Computed values

[RPBE ΔSCF on r2SCAN+rVV10 geometries] bare C54-phase TiSi₂(001), Cl atom (bonded to Ti of the surface) of reacted WCl5 (split into Cl4W (on Si and Ti) and Cl (on Ti)), adsorption density 0.64 nm⁻² (remark: its lab check passed, but had no case like this; the thin slab distorts; the surface is metastable, as it has a lower form; other products may be lower): Cl 2p3/2 binding energy (referenced to the Fermi level, calibrated to one measured line) = 198.09 eV